Computed values

1. β-Ga₂O₃ in C2/m, No. 12, S_O–N_O pair, charge +3, at a 3-fold site of O, C1 symmetry: HSE06 at r2SCAN's lattice bond length r(N–S) at the defect centre (80-site cell, one-point Brillouin-zone sampling) 1.621 Å
2. monoclinic HfO2 in P21/c, N on O's site next to S on O's site, charge +1, at a 3-fold site of O, C1 symmetry: HSE06 at r2SCAN's lattice N–S bond length at the defect 1.712 Å